Crystal  Space group  Case  Functional  Remark  Result
Au  Fm-3m  Al on Au's site at the 1/2⟨110⟩ 60° dislocation, Burgers vector 1/2⟨110⟩, line along ⟨110⟩, glide plane (111), one defect per 8.7 Å of line  r2SCAN on PBEsol geometries  this method missed its lab check in other metals  dislocation binding energy Eb (Eb > 0 means attraction) 0.15 eV
Si  Fd3̄m  Au_i at the 90° Shockley partial, Burgers vector 1/6⟨112⟩, line along ⟨110⟩, glide plane (111), core structure: glide set, with the single-period reconstruction, one defect per 15.4 Å of line  r2SCAN  this method missed its lab check; the clean core has a lower form, which was corrected for  dislocation binding energy for a Fermi level 0.08 eV above the valence band maximum, positive if attractive 1.51 eV; dislocation binding energy for a Fermi level 0.59 eV above the valence band maximum, positive if attractive 1.91 eV
SiC  P6₃mc  Si-site Mo at an a-type TED, 4H polytype, Burgers vector 1/3⟨11-20⟩, line along [0001], glide plane (1-100), lowest core structure found, one defect per 10.1 Å of line  HSE06 on r2SCAN geometries  the same calculation in r2SCAN missed its lab check in Si; may not be converged with the cell's size; a better reconstructed core would probably bind less  binding energy to the dislocation in charge state 0 (positive = attractive) 3.71 eV
Ge  Fd-3m  interstitial Cl at the 90° Shockley partial, Burgers vector 1/6⟨112⟩, line along ⟨110⟩, glide plane (111), core structure: glide set, with the single-period reconstruction, one defect per 16.1 Å of line  r2SCAN  this method missed its lab check in Si; the clean core has a lower form, which was corrected for; the core shifts or is rebuilt, so it depends on the defects' spacing; may include the metastable core's own relaxation  dislocation binding energy for a Fermi level 0.02 eV above the valence band maximum, positive if attractive 1.51 eV; dislocation binding energy for a Fermi level 0.25 eV above the valence band maximum, positive if attractive 1.97 eV